Calculated properties

Sc4Se2Te3S, sheet | DFT (PBEsol) | energy of mixing from Sc2SeTe2 and Sc2SeS2 as such sheets: 33.40 meV/atom
GaAl4P5 (R3m) | PET-OMAD-S (machine-learned potential) | elastic constant C44: 37.92 GPa | Poisson's ratio (Hill average): 0.276 | Vickers hardness (empirical estimate): 6.522 GPa | longitudinal speed of sound in a polycrystal: 7.178 km/s | transverse speed of sound in a polycrystal: 3.994 km/s | elastic Debye temperature: 484.7 K
orthorhombic ordered Cd0.5Zn0.5O (Cmmm) | DFT (PBE) (remark: doubtful: it includes the strain energy of another functional's geometry) | energy of formation: -1.16 eV per atom
tetragonal Fe8PbSbAs2 (I4mm) | rSCAN (remark: doubtful: it includes the strain energy of another functional's geometry) | energy of mixing from Fe4SbAs and Fe4PbAs in the P4mm structure: -21.30 meV/atom
trigonal ordered AlTe0.25Se0.25S0.5 (P3m1), Cl(S) defect (site 1 of 2), substitution level 1/8 | PBE+D3(BJ) | calculated gap between filled and empty levels: 0.000 eV
InAlPAs (P3m1) | PET-OMat-S (machine-learned potential) | volume: 24.9 Å³ per atom
CuO, (101)-oriented slab, about 10 Å thick, with selenium in place of the outermost oxygen | DFT (PBEsol) | work function: 4.81 eV
monoclinic ordered Sn0.2Ge0.8Te (Cm) | DFT (PBEsol) | volume: 27.0 Å³ per atom
orthorhombic ordered Zr0.5Ti0.5Si (Pmn21), (100) face, 3.7 Å thick | rev-vdW-DF2 | density of states within about 0.2 eV of the Fermi level: 0.736 states/eV per atom
tetragonal ordered Mg0.4Cd0.2Hg0.4S (I-4m2) | DFT (PBE) | hole mass (harmonic mean over directions): 0.364 m_e
monoclinic Mg2ZnSi3N6 (Cm), (010) face, 9.2 Å thick | DFT (PBE) | electron affinity: 3.40 eV
AgPt (P4/mmm) | DFT (r2SCAN) (remark: doubtful: the cell and its end members may not have kept one structure) | energy of mixing from Pt and Ag in the Fm-3m structure: 21.34 meV/atom
rutile MnF2 (P42/mnm), (001) face, 9.9 Å thick | PBEsol+U (remark: not the ground state) | ionization potential: 5.43 eV
Co, (0001) film, about 8 Å thick, with Cu for the outermost Co | RPBE | net moment: 0.78 μB per atom
monoclinic NiAu (C2/m) | DFT (PBEsol) | shortest distance between two atoms: 2.445 Å
B2 MgLa (Pm-3m), (110) surface, 16.8 Å film | DFT (PBE) | work function: 3.19 eV